{"compound": "InGa3TeSe3", "space_group": "P3m1", "method": "r2SCAN+D3(BJ)-ATM", "calculated band-gap energy [eV]": 0.82}
{"compound": "ordered Hg0.5Zn0.5S", "space_group": "P3m1", "method": "PBE0@PBE", "calculated band-gap energy [eV]": 1.95}
{"compound": "Ga2Al2B3As7", "space_group": "I-4m2", "system": "-2.4% uniaxial strain along [100]", "method": "LDA", "calculated band-gap energy [eV]": 0.45}
{"compound": "ordered Ba0.5Ca0.5HfO3", "space_group": "P4/mmm", "method": "r2SCAN", "calculated band-gap energy [eV]": 4.25}
{"compound": "TaNbC2", "space_group": "P-6m2", "system": "+1% uniaxial strain along [11-20]", "method": "PBE", "calculated band-gap energy [eV]": 0.00}
{"compound": "Zn2MgCd3O6", "space_group": "P31m", "system": "+1% uniaxial strain along [11-20]", "method": "PBE0@PBE", "calculated band-gap energy [eV]": 2.47}
{"compound": "ordered SrHf0.5Zr0.5O3", "space_group": "P4/mmm", "method": "WC", "calculated band-gap energy [eV]": 3.40}
{"compound": "normal spinel magnesium orthotitanate", "space_group": "Fd-3m", "method": "AM05", "calculated band-gap energy [eV]": 4.56}